Simulation summary

a C dangling bond (backed by three Si) with B in place of the C near the interface of SiO2 on the polar faces of 4H-SiC (0.9 Å into the 4H-SiC from interface 2, the C face, (000-1), of 4H-SiC against SiO2) was studied in HSE06 (remark: one site in one model; this method missed its lab check), where its isotropic B-11 hyperfine coupling constant of the atom with the largest spin density, charge state +1 equals 4.5 MHz.